| formula | case | functional | remark | result |
|---|---|---|---|---|
| model SiOCH: methylated a-SiO$_2$, 2.8 Si-CH$_3$ nm⁻², 1.4 OH nm⁻² | TiI4 adsorbed on a full inhibitor layer of (dimethylamino)trimethylsilane (bound by SiMe3(NMe2) + H* → SiC3H9* + C2H7N; 0.7 per nm²), 1.45 nm² cell | transition-state theory on r2SCAN+rVV10 | not checked against measurements; one patch of a glass that a learned potential made; the slab may have a lower form; with estimated vibrations | log10 of the rate coefficient for molecular desorption in s⁻¹ at 250 °C 12.9 |
| Co(0001) (clean surface) | tetrakis(dimethylamido)hafnium adsorbed on a full inhibitor layer of butylphosphonic acid (bound by BuPO3H2 → PC4H10O3* + ½ H2; 5.4 per nm²), less one molecule per cell,, 1.47 nm² cell, gas at 10 Pa | transition-state theory on rev-vdW-DF2//r2SCAN+rVV10 | not checked against measurements; with estimated vibrations | log10 of the equilibrium site occupancy (fraction of sites) by the intact molecule at 250 °C, neglecting reactions -10.2 |
| amorphous Al2O3 with 7.2 OH per nm² | reaction Ru(acac)2(CO)2 → Ru(acac)2(CO)* + CO (Ru(acac)2(CO)2 = bis(acetylacetonato)dicarbonylruthenium), 2.22 nm² cell, gas at 10 Pa | transition-state theory on r2SCAN+rVV10 | this method missed its lab check on sticking probabilities; a higher saddle may lie on the way; an unconfirmed saddle; an upper limit; one patch of a glass that a learned potential made; the slab has a lower form; with estimated vibrations | base-10 logarithm of the per-site net rate in s⁻¹ at 150 °C, assuming no competing reactions -11.4; base-10 logarithm of the per-site net rate in s⁻¹ at 250 °C, assuming no competing reactions -9.7; base-10 logarithm of the per-site net rate in s⁻¹ at 350 °C, assuming no competing reactions -8.7; base-10 logarithm of the per-site net rate in s⁻¹ at 450 °C, assuming no competing reactions -7.9 |
| Cu(111) (clean surface) | reaction Hf(MeCp)2Me2 → Hf(MeCp)2Me* + Me* (Hf(MeCp)2Me2 = dimethylbis(methylcyclopentadienyl)hafnium) at a full inhibitor layer of butanethiol (bound by BuSH → C4H9S* + ½ H2; 6.1 per nm²), less one molecule per cell,, 1.48 nm² cell, gas at 10 Pa | transition-state theory on optB88-vdW//r2SCAN+rVV10 | not checked against measurements; a higher saddle may lie on the way; a product has no bond to the surface, and might desorb; a surface atom is drawn up, over an unknown barrier; from a constrained structure, not a true saddle; its electronic state is in doubt; the inhibitors move aside, over an unknown barrier; the product can fall back, so it assumes a further step that takes 1 s; with estimated vibrations | base-10 logarithm of the per-site net rate in s⁻¹ at 150 °C, assuming no competing reactions -29.2; base-10 logarithm of the per-site net rate in s⁻¹ at 250 °C, assuming no competing reactions -25.3; base-10 logarithm of the per-site net rate in s⁻¹ at 350 °C, assuming no competing reactions -23.5 |
| bare Ru(0001) versus 4H-SiC(0001), with one OH on each top Si atom | initial uptake of tricarbonyl(2,3-dimethylbutadiene)ruthenium with no inhibitor, precursor at 10 Pa | transition-state theory on r2SCAN+rVV10 (no better than guessing on published processes) | this method missed its lab check on sticking probabilities; first steps on ideal surfaces, not a film's selectivity; this approach missed its lab check on selectivity; uptake on Ru(0001) may be too high; uptake on hydroxylated SiC is rough | log₁₀ of the uptake selectivity ratio, Ru(0001) over hydroxylated SiC, at 150 °C 25.7; log₁₀ of the uptake selectivity ratio, Ru(0001) over hydroxylated SiC, at 250 °C 22.2; log₁₀ of the uptake selectivity ratio, Ru(0001) over hydroxylated SiC, at 350 °C 19.7 |
| NH$_2$- and H-passivated Si(100)-(2×1) with one of each on every dimer and the NH$_2$ groups lined up on a single side of the row | reaction [C4H9S]* + MoCl5 → Cl* + [C4H9S]MoCl4 at a full inhibitor layer of butanethiol (bound by BuSH + NH2* → C4H9S* + NH3; 3.4 per nm²), less one molecule per cell,, 1.18 nm² cell, gas at 10 Pa | transition-state theory on r2SCAN+rVV10 | not checked against measurements; an unconfirmed saddle; with estimated vibrations | base-10 logarithm of the per-site net rate in s⁻¹ at 250 °C, assuming no competing reactions -1.1; base-10 logarithm of the per-site net rate in s⁻¹ at 400 °C, assuming no competing reactions -1.0; base-10 logarithm of the per-site net rate in s⁻¹ at 550 °C, assuming no competing reactions -0.9 |
| Rh(111) (clean surface) | RuO4 adsorbed, 0.99 nm² cell | rev-vdW-DF2//r2SCAN+rVV10 | this method missed its lab check on desorption; a bond of the adsorbed molecule is much longer than in the gas; its electronic state is in doubt; r2SCAN+rVV10's magnetism here may be an artefact | molecular ΔE$_{ads}$ (negative for binding) -2.78 eV |
| bare Mo(110) | reaction [C4H9S]* + MoO2Br2 → Br* + [C4H9S]MoO2Br* at a full inhibitor layer of butanethiol (bound by BuSH → C4H9S* + ½ H2; 5.9 per nm²), 1.54 nm² cell | optB88-vdW//r2SCAN+rVV10 | not checked against measurements; the top may be a constrained point on the way into the layer | transition-state energy relative to the separated reactants 1.29 eV |
| amorphous HfO2 with 6.7 OH per nm² | reaction O-H* + HfCl4 → O-HfCl3* + HCl at a full inhibitor layer of methanethiol (bound by MeSH + OH* → CH3S* + H2O; 3.3 per nm²), 1.19 nm² cell | rev-vdW-DF2//r2SCAN+rVV10 | not checked against measurements; one patch of a glass that a learned potential made | transition-state energy relative to the separated reactants -0.76 eV; activation energy from the adsorbed state 0.51 eV; ΔE$_{TS}$, inhibited minus uninhibited surface, each at its best site 0.56 eV; reaction energy with the products still adsorbed, referenced to the separated reactants -1.19 eV; E(separated products) − E(separated reactants) -0.76 eV |
| a-WO$_3$ surface (4.1 OH nm⁻²) representing the native oxide of tungsten | reaction O-[C6H11]* + MoO2Cl2 → O-MoOCl2(O[C6H11])* at a full inhibitor layer of 3-hexyne (bound by hexyne + H* → C6H11*; 2.7 per nm²), 1.46 nm² cell, gas at 10 Pa | transition-state theory on optB88-vdW//r2SCAN+rVV10 | not checked against measurements; a surface atom is drawn up, over an unknown barrier; from a constrained structure, not a true saddle; its electronic state is in doubt; one patch of a glass that a learned potential made; with estimated vibrations | decadic logarithm of the rate coefficient in s⁻¹ for reaction out of the adsorbed state at 400 °C -8.6 |
| (0001) surface of wurtzite CoO bearing 5.7 bridging OH groups per square nanometre, representing cobalt native oxide | reaction HfCp(NMe2)3 → Hf(C5H5)(NMe2)2* + NMe2* (HfCp(NMe2)3 = (cyclopentadienyl)tris(dimethylamido)hafnium), 1.40 nm² cell | rev-vdW-DF2//r2SCAN+rVV10 | not checked against measurements; this method nearly closes the oxide's gap | reaction energy with the products still adsorbed, referenced to the separated reactants -1.70 eV |
| Cu2O(100) with 5.6 bridging OH per nm² (a model of copper's native oxide), carrying the product of O-H* + CoCp2 → O-Co(C5H5)* + CpH | reaction Co(C5H5)* + H2 → CoH* + CpH, 1.43 nm² cell | rev-vdW-DF2//r2SCAN+rVV10 | not checked against measurements; a spin crossing wasn't calculated; the precursor's own reaction is doubtful | transition-state energy relative to the separated reactants 0.25 eV |
| clean TiN(100) | reaction [C8H17O3P]H* + Ru(EtCp)2 → [C8H17O3P]Ru(EtCp)* + EtCpH (Ru(EtCp)2 = bis(ethylcyclopentadienyl)ruthenium) at a full inhibitor layer of octylphosphonic acid (bound by OctPO3H2 → PC8H18O3* + ½ H2; 5.0 per nm²), less one molecule per cell,, 1.78 nm² cell | optB88-vdW//r2SCAN+rVV10 | not checked against measurements; a lower path may exist; from a constrained structure, not a true saddle; its electronic state is in doubt | activation energy from the adsorbed state 7.57 eV |
| amorphous Ta$_2$O$_5$ at 4.7 OH·nm⁻² bearing the O-Ru(EtCp)* species left when Ru(EtCp)(NC4H4) reacts with O-H* and loses its pyrrolyl ligand as pyrrole | reaction Ru(EtCp)* + H2 → RuH* + EtCpH, 1.27 nm² cell | r2SCAN+rVV10 | one patch of a glass that a learned potential made; the slab has a lower form | zero-point correction to the activation energy measured from the separated reactants 0.21 eV |
| OH-terminated a-MoO$_3$ (4.1 OH/nm²) as a model for molybdenum native oxide | reaction C4H12NOSi* + H2 → C4H13NOSi + H* at a full inhibitor layer of bis(dimethylamino)dimethylsilane (bound by SiMe2(NMe2)2 + H* → SiC4H12N* + C2H7N; 2.0 per nm²), 1.46 nm² cell | r2SCAN+rVV10 | this method missed its lab check on layers' densities and losses; one patch of a glass that a learned potential made | activation energy from the adsorbed state 2.01 eV; transition-state energy relative to the separated reactants 1.87 eV; reaction energy with the products still adsorbed, referenced to the separated reactants 0.56 eV; E(separated products) − E(separated reactants) 2.11 eV; byproduct desorption energy, E$_{des}$ 1.56 eV |
| Ru(0001) (clean surface) | reaction HfCp(NMe2)3 → Hf(C5H5)(NMe2)2* + NMe2* (HfCp(NMe2)3 = (cyclopentadienyl)tris(dimethylamido)hafnium) at a full inhibitor layer of butyltrihydroxysilane (bound by Si(nBu)(OH)3 → SiC4H11O3* + ½ H2; 5.1 per nm²), less one molecule per cell,, 1.57 nm² cell, gas at 10 Pa | transition-state theory on rev-vdW-DF2//r2SCAN+rVV10 | not checked against measurements; from a constrained structure, not a true saddle; the reference layer relaxed to a lower form; with estimated vibrations | decadic logarithm of the rate coefficient in s⁻¹ for reaction out of the adsorbed state at 250 °C -42.3 |
| (0001)-oriented AlN (uppermost Al sites ¾ NH$_2$, ¼ NH$_3$) with N-bound MoOCl$_3$ left by HCl elimination between MoOCl$_4$ and a surface N-H group | reaction MoOCl3* + H2 → MoHCl3(OH)*, 1.00 nm² cell, gas at 10 Pa | transition-state theory on r2SCAN+rVV10 | not checked against measurements; the polar slab has an unscreened field; the precursor's own reaction is doubtful; the product can fall back, so it assumes a further step that takes 1 s; with estimated vibrations | base-10 logarithm of the per-site net rate in s⁻¹ at 150 °C, assuming no competing reactions -19.3; base-10 logarithm of the per-site net rate in s⁻¹ at 250 °C, assuming no competing reactions -16.3; base-10 logarithm of the per-site net rate in s⁻¹ at 350 °C, assuming no competing reactions -15.5; base-10 logarithm of the per-site net rate in s⁻¹ at 450 °C, assuming no competing reactions -14.9 |
| disordered RuO2 layer on Ru(0001), with 3.8 OH per nm² (a model of ruthenium's native oxide), carrying the product of O-H* + RuO4 → O-RuO3(OH)* | reaction RuO3(OH)* + H2 → (RuO3(OH)·H2)* (with its H-H bond parted), 1.57 nm² cell, gas at 10 Pa | transition-state theory on optB88-vdW//r2SCAN+rVV10 | not checked against measurements; its electronic state is in doubt; one patch of a glass that a learned potential made; the reference surface relaxed to a lower form; the surface rearranged as it relaxed | activation energy of the reaction from the adsorbed state, from the local Arrhenius slope at 250 °C 0.86 eV; decadic logarithm of the rate coefficient in s⁻¹ for reaction out of the adsorbed state at 250 °C 4.3; log10(k_−1/s⁻¹) for the reverse step at 250 °C -9.9; log10 of the probability of reaction per gas-surface collision at 250 °C -11.8 |
| bare Pt(111) | reaction C6H15O3Si* → C6H14O3Si + H* at a full inhibitor layer of trimethoxy(propyl)silane (bound by Si(nPr)(OMe)3 → SiC6H15O3* + ½ H2; 1.8 per nm²), 1.67 nm² cell | r2SCAN+rVV10 | - | C–H separation at the saddle point for the bond that breaks 1.87 Å; C–Pt separation at the saddle point for the bond that breaks 2.22 Å; lower limit on the imaginary-mode wavenumber at the TS 434 cm⁻¹; zero-point correction to the energy barrier (ΔZPE‡) -0.17 eV |
| Si0.5Ge0.5(100)-(2×1), with one H on each dimer atom versus methylated amorphous SiO2 (a model of SiOCH), with 2.8 Si-CH3 and 1.4 OH per nm² | initial uptake of tricarbonyl(2,3-dimethylbutadiene)ruthenium with no inhibitor, precursor at 10 Pa | transition-state theory on HSE06-D3(BJ)//r2SCAN+rVV10 (no better than guessing on published processes) | r2SCAN+rVV10 missed its lab check on sticking probabilities; first steps on ideal surfaces, not a film's selectivity; one patch of a glass that a learned potential made; the limits are for a further step that takes 1 s or no time; the slab may have a lower form; this approach missed its lab check on selectivity; uptake on H-terminated SiGe may be too low; uptake on SiOCH may be too low | lower bound on log₁₀ of the uptake rate on H-passivated SiGe relative to that on SiOCH (T = 250 °C) -1.1; lower bound on log₁₀ of the uptake rate on H-passivated SiGe relative to that on SiOCH (T = 350 °C) -1.6; upper bound on the difference in log10 uptake rate at 250 °C (H-terminated SiGe minus SiOCH) 1.1; upper bound on the difference in log10 uptake rate at 350 °C (H-terminated SiGe minus SiOCH) 1.3 |
| hexagonal La$_2$O$_3$(0001) surface with a hydroxyl density of 10.0 OH/nm² | reaction [C4H9S]* + HfCl4 → Cl* + [C4H9S]HfCl3 at a full inhibitor layer of butanethiol (bound by BuSH + OH* → C4H9S* + H2O; 5.8 per nm²), less one molecule per cell,, 1.20 nm² cell, gas at 10 Pa | transition-state theory on ωB97M-V//r2SCAN+rVV10 | not checked against measurements; from a constrained structure, not a true saddle; other bonds change too; the slab has a lower form; the surface has many forms, and lower ones may exist; the true top may be higher; with estimated vibrations | decadic logarithm of the rate coefficient in s⁻¹ for reaction out of the adsorbed state at 250 °C 2.6 |
| 0.50 ML O/W(110) in the (2×1) phase (3-fold hollow sites) | inhibitor layer of aniline (bound by aniline → C6H6N* + ½ H2), 1.70 nm² cell | RPBE//r2SCAN+rVV10 | r2SCAN+rVV10 missed its lab check on layers' densities and losses | saturation uptake per unit area, until sites run out or further molecules gain over 0.6 eV less than the first 3.5 molecules per nm² |
| clean NiAl(110) | reaction HfCl4 → HfCl3* + Cl* at a full inhibitor layer of butanethiol (bound by BuSH → C4H9S* + ½ H2; 6.5 per nm²), 0.92 nm² cell, gas at 10 Pa | transition-state theory on r2SCAN+rVV10 | not checked against measurements; an inhibitor lifts off the surface, over an unknown barrier; from a constrained structure, not a true saddle; includes a rearrangement of the surface; its electronic state is in doubt; the final products' energy is unknown; the inhibitors move aside, over an unknown barrier; with estimated vibrations | base-10 logarithm of the per-site net rate in s⁻¹ at 150 °C, assuming no competing reactions -34.1; base-10 logarithm of the per-site net rate in s⁻¹ at 250 °C, assuming no competing reactions -27.6; base-10 logarithm of the per-site net rate in s⁻¹ at 350 °C, assuming no competing reactions -23.2 |